First-principles data

At the transition-state theory on RPBE with PBEsol's prefactor level, a single cobalt adatom on rhodium (111) subjected to 1.5% in-plane biaxial compression (remark: not checked against measurements; only a scale, as the barrier is under 3 kT) shows a hop frequency per pathway in the easiest direction at 400 °C of 2.5e+11 s⁻¹.
According to transition-state theory on RPBE with r2SCAN+rVV10's prefactor, an isolated manganese adatom on the (0001) surface of ruthenium subjected to 1.5% tensile biaxial strain (remark: not checked against measurements; only a scale, as the barrier is under 3 kT) has a hop frequency per pathway in the easiest direction at 400 °C of 1.2e+11 s⁻¹.